W2Mo2S3Se5 (P3m1), -2% biaxial strain in the (0001) plane / HSE06@PBE / calculated E_g^dir: 2.044 eV